Computed values

At the r2SCAN level, Br substituting for I in Rb3OI (space group P63/mmc) (1 in 6) shows a computed widest gap near the Fermi level of 1.360 eV and a computed gap between filled and empty levels of 1.360 eV.
At the r2SCAN level, Mn3WO6 (space group R-3) (remark: not the ground state) shows a computed widest gap near the Fermi level of 1.153 eV and a computed gap between filled and empty levels of 1.153 eV.
According to HSE06, Au-site Mn (Mn(Au)) in AuNa3O2 (space group P4_2/mnm, #136) (1 in 8) has a computed widest gap near the Fermi level of 1.719 eV, a computed gap between filled and empty levels of 1.719 eV, a net spin moment of the cell of 4 μB and a largest spin moment on one atom of 3.561 μB.
According to PBEsol, Ge-site Au (Au(Ge)) in Sr2GeO4 (space group P2_1/c, #14) (1 in 4) has a computed widest gap near the Fermi level of 1.835 eV and a computed gap between filled and empty levels of 0.161 eV.
As measured, undoped TeO2 (α, P41212) has an optical gap of 3.75 eV. At the HSE03 level, Te-site Ir (Ir(Te)) in α-TeO2 (space group P4_12_12, #92) (6.25% Ir) shows a computed widest gap near the Fermi level of 1.397 eV, a computed gap between filled and empty levels of 1.217 eV, a net spin moment of the cell of 1 μB and a largest spin moment on one atom of 0.566 μB.
Experimentally, Ta2O5 (phase not stated) has a band gap of 4.0 eV (n-type). At the HSE06@PBE level, Ta-site Nb (Nb(Ta)) in Ta2O5 (space group Cmmm, #65) (1 in 8) shows a computed widest gap near the Fermi level of 3.893 eV and a computed gap between filled and empty levels of 3.893 eV.
According to r2SCAN+rVV10, a neutral native Sn interstitial (Sn(i)) in SnCd2Si2O8 (space group C2/m, #12) (26-atom cell) has a computed widest gap near the Fermi level of 2.219 eV and a computed gap between filled and empty levels of 2.219 eV.
At the BEEF-vdW level, Ag2BaSiSe2Te2 (space group C2, #5) shows a computed widest gap near the Fermi level of 0.513 eV and a computed gap between filled and empty levels of 0.513 eV.
According to DSH, La-site Sc (Sc(La)) in IrLaH6 (space group R-3m, #166) (1 in 4) has a computed widest gap near the Fermi level of 3.388 eV and a computed gap between filled and empty levels of 3.388 eV.
At the r2SCANh level, Al2LuLaO6 (space group Imm2, #44) shows a computed widest gap near the Fermi level of 5.833 eV and a computed gap between filled and empty levels of 5.833 eV.
At the HSE12s level, S-site As (As(S)) in Ga2S2Te (space group I4_1md, #109) (1 in 12) shows a computed widest gap near the Fermi level of 2.482 eV and a computed gap between filled and empty levels of 0.000 eV.
According to HSE06, Hf3Sr2BaO9 (space group P4/mmm, #123) has a computed widest gap near the Fermi level of 5.255 eV and a computed gap between filled and empty levels of 5.255 eV.
According to PBEsol, a neutral Ge vacancy in a sheet of GeS (32-atom cell) has a computed widest gap near the Fermi level of 1.012 eV and a computed gap between filled and empty levels of 1.012 eV.
At the DD-RSH-CAM level, Ga-site B (B(Ga)) in Al3Ga2InP6 (space group P1, #1) (1 in 6) shows a computed widest gap near the Fermi level of 2.441 eV and a computed gap between filled and empty levels of 2.441 eV.
According to HSE06, a neutral vacancy on the In sublattice (V(In)) (next to 1 As and 3 P) in Al5In2P3As4 (space group P1, #1) (42-atom cell) (remark: doubtful: a hybrid seldom loses a moment, so this one has probably kept a false state from its start) has a computed widest gap near the Fermi level of 0.812 eV, a computed gap between filled and empty levels of 0.000 eV, a net spin moment of the cell of 0.000 μB and a largest spin moment on one atom of 0.383 μB.
At the r2SCAN level, a neutral Nb vacancy (site 2 of 3) in TaNb3O10 (space group P1) (28-atom cell) shows a computed widest gap near the Fermi level of 2.093 eV and a computed gap between filled and empty levels of 2.093 eV.
According to DD-PBE0, As substituting for O (next to 1 Ni) in Ba3NiO4 (space group R-3c) (1 in 16) has a computed widest gap near the Fermi level of 1.699 eV, a computed gap between filled and empty levels of 1.699 eV, a net spin moment of the cell of 7 μB and a largest spin moment on one atom of 1.477 μB.
According to HSE06, Ge substituting for B in Ag2B2MnO6 (space group R-3) (1 in 8) has a computed widest gap near the Fermi level of 2.388 eV, a computed gap between filled and empty levels of 2.388 eV, a net spin moment of the cell of 13 μB and a largest spin moment on one atom of 3.803 μB.
According to DD-r2SCANH, Cd3MgS2Se2 (space group R3m, #160) has a computed widest gap near the Fermi level of 2.375 eV and a computed gap between filled and empty levels of 2.375 eV.
As measured, NiTiO3 (R-3) has an ordered moment of 2.3 μB (for Ni, neutron diffraction). According to DD-RSH-CAM, ilmenite NiTiO3 (space group R-3) (remark: not the ground state) has a computed widest gap near the Fermi level of 5.118 eV, a computed gap between filled and empty levels of 5.118 eV and a largest spin moment on one atom of 1.836 μB.
According to DD-r2SCANH, a neutral vacancy on the Al sublattice (V(Al)) in AlGa2InO6 (space group R-3, #148) (40-atom cell) has a computed widest gap near the Fermi level of 3.403 eV, a computed gap between filled and empty levels of 1.115 eV, a net spin moment of the cell of 3 μB and a largest spin moment on one atom of 0.393 μB.
According to HSE06, Ta-site vanadium in Ta2Ca2O7 (space group C2/m, #12) (1 in 6) has a computed widest gap near the Fermi level of 5.093 eV and a computed gap between filled and empty levels of 5.093 eV.
As measured, HfTiO4 (orthorhombic, Pbcn) has an optical gap of 3.42 eV (film, as deposited, indirect allowed transition, XPS Hf:Ti 0.48:0.52, optical absorption). According to evGW0@PBEsol, HfTiO4 (space group Pnc2) has a computed widest gap near the Fermi level of 5.661 eV and a computed gap between filled and empty levels of 5.661 eV.
At the HSE06 level, Ga5PAs2Sb2 (space group P1) shows a computed widest gap near the Fermi level of 0.942 eV and a computed gap between filled and empty levels of 0.942 eV.